Calculated properties

- W₃Rh₃Pt₂ in No. 47: r²SCAN density of electronic states at εF 0.58 per eV per atom
- SrAgIn in No. 62: r²SCAN CIE L* 84, a* -2, CIELAB b* (+ yellow, − blue) 1, chroma C* 3